According to r2SCAN+rVV10, the (100) surface of Sc2Co2Si [C2/c] (12.7 Å film) has an electronic density of states near the Fermi level (within about 0.2 eV) of 0.879 states/eV per atom. At the r2SCAN+D3(BJ)-ATM+SOC level, Bi2La3Te(001) surface [Immm, #71] (13.8 Å thick) shows an electronic density of states near the Fermi level (within about 0.2 eV) of 0.588 states/eV per atom. According to HSE12, Al3Co2(10-11) surface [R-3m, #166] (4.7 Å thick) has an electronic density of states near the Fermi level (within about 0.2 eV) of 0.138 states/eV per atom and a largest atomic spin magnetic moment of 1.913 Bohr magnetons. According to DFT-r2SCAN, Pd2Co(010) surface [Immm, #71] (9.2 Å thick) has an electronic density of states near the Fermi level (within about 0.2 eV) of 0.822 states/eV per atom, a spin polarization near the Fermi level of -58.53 % and a largest atomic spin magnetic moment of 2.303 Bohr magnetons. At the DFT-PBEsol level, HfMgSb [P4/nmm, #129] shows an electronic density of states near the Fermi level (within about 0.2 eV) of 0.276 states/eV per atom, a G_VRH of 41.07 GPa, an isotropic Young's modulus in the Voigt–Reuss–Hill (VRH) scheme of 104.9 GPa, an elastic stiffness c11 of 120.6 GPa, an elastic stiffness c12 of 65.34 GPa and an elastic stiffness c13 of 44.13 GPa. At the r2SCAN+D3(BJ)-ATM level, IrSc3O(10-10) surface [R-3c, #167] (7.0 Å thick) shows an electronic density of states near the Fermi level (within about 0.2 eV) of 0.684 states/eV per atom. At the DFT-PBEsol level, PtIr3(110) surface [P4/mmm, #123] (5.8 Å thick) shows an electronic density of states near the Fermi level (within about 0.2 eV) of 1.293 states/eV per atom. At the DFT-HSE06 level, Pt2RhRu3(11-20) surface [P3m1, #156] (4.1 Å thick) (remark: doubtful) shows an electronic density of states near the Fermi level (within about 0.2 eV) of 0.827 states/eV per atom. At the DFT-r2SCAN level, BaMoFeP2 [I-4m2] shows an electronic density of states near the Fermi level (within about 0.2 eV) of 0.396 states/eV per atom, a spin polarization near the Fermi level of -33.09 % and a largest atomic spin magnetic moment of 2.382 Bohr magnetons. At the r2SCAN+D3(BJ) level, AlTi3O(110) surface [Cmcm, #63] (8.7 Å thick) shows an electronic density of states near the Fermi level (within about 0.2 eV) of 0.912 states/eV per atom. According to DFT-HSE06, MoW2Nb(110) surface [F-43m, #216] (9.0 Å thick) (remark: doubtful) has an electronic density of states near the Fermi level (within about 0.2 eV) of 0.524 states/eV per atom. At the DFT-HSE06 level, Sc3CoIn [P63/mmc] shows an electronic density of states near the Fermi level (within about 0.2 eV) of 0.730 states/eV per atom. According to N12, the (001) surface of Cr4Ni [Fmmm] (9.9 Å film) has an electronic density of states near the Fermi level (within about 0.2 eV) of 1.257 states/eV per atom. At the HISS level, ZrNiAl-type SnPdLa(10-10) surface (19.7 Å thick) shows an electronic density of states near the Fermi level (within about 0.2 eV) of 0.354 states/eV per atom. At the vdW-DF level, IrRuMnNb [F-43m, #216] shows an electronic density of states near the Fermi level (within about 0.2 eV) of 0.370 states/eV per atom, a Fermi velocity averaged over the Fermi surface of 4.205 10⁵ m/s, a spin polarization near the Fermi level of 20.16 % and a largest atomic spin magnetic moment of 3.614 Bohr magnetons. According to DFT (LDA), Ag4Pd5 [I4/mmm, #139] has an electronic density of states near the Fermi level (within about 0.2 eV) of 0.551 states/eV per atom. According to vdW-DF2, InAg8(100) surface [I4/mmm, #139] (17.3 Å thick) (remark: doubtful) has an electronic density of states near the Fermi level (within about 0.2 eV) of 0.259 states/eV per atom. According to optB86b-vdW, Al4Pt4Ba [I4/m, #87] has an electronic density of states near the Fermi level (within about 0.2 eV) of 0.364 states/eV per atom. According to DFT-HSE06, Ga5NiPdSr(010) surface [Imm2, #44] (10.7 Å thick) has an electronic density of states near the Fermi level (within about 0.2 eV) of 0.371 states/eV per atom. At the DFT-PBEsol level, MgTi4InN2 [P-6m2] shows an electronic density of states near the Fermi level (within about 0.2 eV) of 0.564 states/eV per atom, a G_VRH of 85.30 GPa, an isotropic Young's modulus in the Voigt–Reuss–Hill (VRH) scheme of 209.2 GPa, an elastic stiffness c11 of 251.3 GPa, an elastic stiffness c12 of 66.29 GPa and an elastic stiffness c13 of 69.45 GPa. According to DFT-r2SCAN, Al2Co3Ti5 [P4/mmm, #123] (remark: doubtful: it relaxed to a cell whose proportions differ from the given one's by over 8%) has an electronic density of states near the Fermi level (within about 0.2 eV) of 0.681 states/eV per atom, a spin polarization near the Fermi level of 38.91 % and a largest atomic spin magnetic moment of 1.468 Bohr magnetons. According to HSE03+SOC, Ga2Pd2ScLa(10-10) surface [P-3m1, #164] (15.4 Å thick) has an electronic density of states near the Fermi level (within about 0.2 eV) of 0.629 states/eV per atom. At the HISS level, Ga3Ni4Mg(10-10) surface [R-3m, #166] (5.9 Å thick) shows an electronic density of states near the Fermi level (within about 0.2 eV) of 0.348 states/eV per atom. At the DFT (LDA) level, Ni2RhFe(100) surface [I4/mmm, #139] (8.9 Å thick) shows an electronic density of states near the Fermi level (within about 0.2 eV) of 1.298 states/eV per atom, a spin polarization near the Fermi level of -21.45 % and a largest atomic spin magnetic moment of 3.000 Bohr magnetons. At the DFT-PBEsol level, Pd5Pt(010) surface [C2/m, #12] (8.2 Å thick) shows an electronic density of states near the Fermi level (within about 0.2 eV) of 2.223 states/eV per atom. According to DFT-HSE06, AgSr5O6(010) surface [C2/m, #12] (5.3 Å thick) has an electronic density of states near the Fermi level (within about 0.2 eV) of 0.250 states/eV per atom. At the r2SCAN+rVV10 level, Sn2InNi2(100) surface [Pmmn, #59] (4.4 Å thick) shows an electronic density of states near the Fermi level (within about 0.2 eV) of 0.619 states/eV per atom. At the LDA+U+SOC level, a (110) film of SrLa2 (about 8 Å thick, with Eu for the outermost Sr) shows an electronic density of states near the Fermi level (within about 0.2 eV) of 1.649 states/eV per atom, a largest atomic spin magnetic moment of 6.787 Bohr magnetons and a maximum absolute m_orb over all atomic sites of 0.010 Bohr magnetons. According to r2SCAN+D3(BJ), Mo2NbS5Se [Cm, #8] has an electronic density of states near the Fermi level (within about 0.2 eV) of 0.301 states/eV per atom. At the DFT-HSE06 level, Zr2MgN [R3m, #160] shows an electronic density of states near the Fermi level (within about 0.2 eV) of 0.452 states/eV per atom and a Fermi velocity averaged over the Fermi surface of 4.167 10⁵ m/s. According to DFT (LDA), Mg5Pd4Ni [P4/mmm] (remark: doubtful) has an electronic density of states near the Fermi level (within about 0.2 eV) of 0.338 states/eV per atom. At the DFT-PBEsol level, Fe2YLaCGe2(010) surface [Cm, #8] (6.0 Å thick) shows an electronic density of states near the Fermi level (within about 0.2 eV) of 0.807 states/eV per atom, a spin polarization near the Fermi level of -2.18 % and a largest atomic spin magnetic moment of 1.295 Bohr magnetons.